Calculated properties

Compound; Space group; Functional; Shear modulus μ [GPa]; Young's modulus (Y) [GPa]
tetragonal cobalt niobium telluride CoNb4Te4; I4/m; LDA; 33; 87
tetragonal copper nickel thorium nitride CuNi15Th16N32; I4/m; r2SCAN; 91; 234
rhombohedral hafnium gallium lead carbide Hf6Ga2Pb3C3; R-3m; r2SCAN; 49; 127
tetragonal intermetallic ScPd5Sn; P4/mmm; r2SCAN; 56; 148
tetragonal strontium scandium osmium germanide SrSc3Os2Ge; P4/nmm; r2SCAN; 43; 112
Sc2Hf5Nb3C10; C2/m; r2SCAN; 193; 460
tetragonal strontium copper oxide SrCu2O2; I41/amd; r2SCAN+rVV10; 30; 82
tetragonal scandium hafnium tantalum carbide ScHf2TaC4; P4/mmm; r2SCAN; 188; 449